CuRhZrS<sub>4</sub> in P4<sub>1</sub>22; r²SCAN; theoretical E<sub>g</sub>: 0.93 eV
Cu<sub>2</sub>ReBr<sub>6</sub> in P-3; HSE06; theoretical E<sub>g</sub>: 1.90 eV
AlN; HSE06; theoretical E<sub>g</sub>: 5.63 eV; vs lab value: band gap 6.2 eV (adamantine, 300 K)
BaHSi2B2O8F in P1; DD-r²SCANH with spin-orbit coupling; theoretical E<sub>g</sub>: 8.22 eV